Calculated properties

According to PBEsol ΔSCF on r2SCAN geometries, a complex of a Hf atom occupying a La lattice site and a Hf atom occupying a La lattice site in hexagonal lanthanum oxide (charge 0, on the O site with 4 La at 2.37 to 2.45 Å, atom: Hf with 6 O at 2.10 to 2.16 Å, part of the defect) (remark: such values missed their lab check, which had only other elements; the frozen core may make Hf's shifts 10 to 20% too large) has a Hf 4f XPS chemical shift vs. Hf on the La site (q = +1) of -0.44 eV.